First-principles data

## ScZrBi in #139
vdW-DF2 results
volume: 26.3 Å³/atom